Calculations on orthorhombic AlZnPd₄ [Pnma] with r²SCAN yield a mean Bader charge (Pd) of -0.61 e, a mean Bader charge (Zn) of 0.47 e and a mean Bader charge (Al) of 1.98 e.
With r²SCAN, we obtain for orthorhombic Ga₅AuBa₂ [Cmcm] a states at Fermi level with spin-orbit coupling of 0.40 per eV per atom.